We ran HSE06 on Sc6C2I11 (space group P-1) and found that its sizes of the largest moments within atomic spheres (Sc) is 0.15 μB.
When LaZrGe (space group I4/mmm) is calculated with r²SCAN, the field gradient Vzz (La) is 0.08 ×10²¹ V/m², the field gradient's asymmetry (La) is 0.00, the quadrupole coupling size (La) is 0.418 MHz, the highest NQR line (La) is 0.090 MHz, the field gradient Vzz (Zr) is 5.34 ×10²¹ V/m² and the field gradient's asymmetry (Zr) is 0.25.
When beta-WB (space group Cmcm) is calculated with r²SCAN, the resistivity times mean free path along worst axis is 9.24 ×10⁻¹⁶ Ω m².
We ran r²SCAN on Ir6PuSi4 (space group P-6m2) and found that its sizes of spin moments (with spin-orbit coupling, Pu) is 4.42 μB.
When YScAl3Si2 (space group Cm) is calculated with r²SCAN (remark: metallic, and in good metals electrons carry most of the heat), the bulk over shear modulus is 1.33, the longitudinal sound speed is 7.36 km/s, the transverse sound speed is 4.51 km/s, the mean sound speed is 4.98 km/s, the Debye temperature is 565 K and the minimum lattice thermal conductivity is 1.3 W/(m K).
We ran r²SCAN on Cu2CsH3 (space group Cmcm) and found that its field gradient Vzz (Cs) is 5.20 ×10²¹ V/m², its field gradient's asymmetry (Cs) is 0.98, its quadrupole coupling size (Cs) is 0.431 MHz, its highest NQR line (Cs) is 0.083 MHz, its field gradient Vzz (Cu) is 7.48 ×10²¹ V/m² and its field gradient's asymmetry (Cu) is 0.96.
When RbFr3Te2 (space group P-4m2) is calculated with r2SCAN+rVV10 shifted to the HSE06 gap, the refractive index at 589 nm (across c) is 2.10 and the refractive index at 589 nm (along c) is 2.11.
We ran r2SCAN+U on TlPuCl6 (space group R-3) and found that its field gradient Vzz (Tl) is 0.98 ×10²¹ V/m², its field gradient's asymmetry (Tl) is 0.00, its field gradient Vzz (Cl) is 9.54 ×10²¹ V/m², its field gradient's asymmetry (Cl) is 0.23, its quadrupole coupling size (Cl) is 18.8 MHz and its highest NQR line (Cl) is 9.51 MHz.
When Mn2AgRbBr8 (space group P-3) is calculated with HSE06, the computed least direct gap is 0.41 eV.
When Mn3Cr4 (space group I4/mmm) is calculated with r²SCAN, the resistivity times mean free path along worst axis is 18.5 ×10⁻¹⁶ Ω m².
We ran r2SCAN+U on PuPoO4 (space group I4_1/amd) and found that its sizes of spin moments (with spin-orbit coupling, Pu) is 3.49 μB and its net spin moment (with spin-orbit coupling) is 3.85 μB per formula unit.
When Fe7Mg2O12 (space group C2/c) is calculated with r2SCAN+U, the electron effective mass is 8.30 electron masses.
We ran r²SCAN on ordered Ba0.5Ca0.5Ag2 (space group P6/mmm) and found that its field gradient Vzz (Ba) is -3.45 ×10²¹ V/m², its field gradient's asymmetry (Ba) is 0.00, its quadrupole coupling size (Ba) is 19.7 MHz, its highest NQR line (Ba) is 9.85 MHz, its field gradient Vzz (Ca) is 1.41 ×10²¹ V/m² and its field gradient's asymmetry (Ca) is 0.00.
We ran r2SCAN+rVV10 on MgCrO4·5H2O (space group P-1) and found that its distance to the next valence band is 0.01 eV.
We ran r²SCAN on In5IrBa (space group P4/mmm) and found that its mean Bader basin volume (Ba) is 25.1 Å³, its mean Bader basin volume (Ir) is 26.2 Å³ and its mean Bader basin volume (In) is 26.0 Å³.
When Y2PdPt3Al4 (space group P-4m2) is calculated with r²SCAN, the mean Bader charge (Y) is 1.82 e, the mean Bader charge (Pd) is -1.49 e, the mean Bader charge (Pt) is -3.16 e and the mean Bader charge (Al) is 1.83 e.
When In3PdCa2 (space group P6_3/mmc) is calculated with r²SCAN, the states at the Fermi level is 0.34 per eV per atom.
When Sc2Ba3O5Se (space group P4/mmm) is calculated with r²SCAN, the distance to the next valence band is 0.00 eV.
We ran r²SCAN on PbMgS2O8 (space group C2/m) and found that its computed least direct gap is 5.42 eV and its computed band gap with spin-orbit coupling is 4.46 eV.
We ran r²SCAN on BiLiF6 (space group R-3) and found that its mean Bader basin volume (Li) is 3.0 Å³, its mean Bader basin volume (Bi) is 11.5 Å³ and its mean Bader basin volume (F) is 15.2 Å³.
When InAu2RhBa6 (space group R3) is calculated with r²SCAN, the nearest neighbours (Au–In) is 2.84 Å, the nearest neighbours (Ba–Rh) is 3.02 Å and the nearest neighbours (Rh–Au) is 3.20 Å.
When CdYCaNaF8 (space group I-4m2) is calculated with r2SCAN shifted to the HSE06 gap, the onset of direct absorption at 1 per μm is 8.09 eV, the computed onset above band gap is 0.60 eV, the onset of direct absorption at 10 per μm is 8.43 eV, the direct absorption at 589 nm is 0.00 per μm and the efficiency of an ideal solar cell 0.5 μm thick by direct absorption is 0.0 %.
We ran r²SCAN on (C10H10N2)(C4O4) (space group P-1) and found that its r2SCAN gap without the coupling is 2.14 eV.
We ran r2SCAN+rVV10 on HfCs2BrCl5 (space group I4mm) and found that its band centre from the valence band top (filled shells, Cl 3p) is -1.64 eV.
We ran r²SCAN on ordered Ba2.5Sr0.5Pd2 (space group C2/m) and found that its states at the Fermi level is 0.46 per eV per atom.
We ran r²SCAN on Ti5MoMn6 (space group Immm) (remark: metallic, and in good metals electrons carry most of the heat) and found that its bulk over shear modulus is 2.37, its longitudinal sound speed is 5.61 km/s, its transverse sound speed is 2.91 km/s, its mean sound speed is 3.26 km/s, its Debye temperature is 409 K and its minimum lattice thermal conductivity is 1.1 W/(m K).
When Mo6AlSn (space group Pm-3) is calculated with r²SCAN, the unscreened plasma energy of free electrons is 4.84 eV, the lowest plasmon is 21.21 eV, the sunlight absorbed by an opaque piece is 38 %, the daylight through a 10 nm film is 13 % and the mean interband ε2 from 800 to 2500 nm is 47.
When CaCu2Au4 (space group I4/mmm) is calculated with r²SCAN, the states at the Fermi level per eV per atom of its element (Ca 3d) is 0.26, the states at the Fermi level per eV per atom of its element (Cu 3d) is 0.18 and the states at the Fermi level per eV per atom of its element (Au 5d) is 0.068.
When AlMg7 (space group I4/mmm) is calculated with r²SCAN, the formation energy is 0.02 eV per atom.
When ordered Mg2In2.5Ga0.5 (space group P4/mmm) is calculated with r²SCAN, the electrons per atom (filled shells, In 5s) is 1.4, the band centre from the Fermi level (filled shells, In 5s) is -5.32 eV, the electrons per atom (filled shells, In 5p) is 2.6, the band centre from the Fermi level (filled shells, In 5p) is -3.18 eV, the electrons per atom (filled shells, Ga 4s) is 1.4 and the band centre from the Fermi level (filled shells, Ga 4s) is -4.96 eV.
When Bi2Y2O (space group C2/m) is calculated with r2SCAN+rVV10, the field gradient Vzz (O) is 0.81 ×10²¹ V/m², the field gradient's asymmetry (O) is 0.23, the quadrupole coupling size (O) is 0.503 MHz and the highest NQR line (O) is 0.149 MHz.
We ran r²SCAN on Sn3Rh2Sr2 (space group C2/m) and found that its plasma frequency is 3.48 eV, its rms Fermi velocity is 4.93 ×10⁵ m/s, its resistivity times mean free path is 22.7 ×10⁻¹⁶ Ω m², its lowest plasma frequency is 3.10 eV, its highest plasma frequency is 4.03 eV and its resistivity times mean free path along best axis is 17.7 ×10⁻¹⁶ Ω m².